Computed values

When perovskite CaTiO3 with 1 W for Ti and 1 Ca vacancy in 8 formula units (lowest arrangement found, stress-free, space group P1) is calculated with r2SCAN+rVV10 (remark: not checked against measurements), the maximum O displacement from the ideal position is 0.50 Å.
We ran r2SCAN+rVV10 on perovskite SrTiO3 with 4 Ba for Sr in 8 formula units (one quasi-random cell, (111) film at -2% biaxial strain, space group Cc) (remark: not checked against measurements; for one orientation of the dopants) and found that its maximum O displacement from the ideal position is 0.06 Å.